DFT results

rev-vdW-DF2//r²SCAN+rVV10 run on amorphous SiO2 film surface with an areal OH density of 4.1/nm², reaction O-[C3H9Si]* + MoCp2H2 → O-MoH(C5H5)2* + [C3H9Si]H (MoCp2H2 = bis(cyclopentadienyl)dihydridomolybdenum) at a full inhibitor layer of (dimethylamino)trimethylsilane (bound by SiMe3(NMe2) + H* → SiC3H9* + C2H7N; 2.8 per nm²), less one molecule per cell,, 1.45 nm² cell (remark: not checked against measurements; from a constrained structure, not a true saddle; one patch of a glass that a learned potential made; the slab has a lower form) finished: apparent barrier (transition state vs. separated reactants) = 2.58 eV, activation barrier from the adsorbed state = 3.25 eV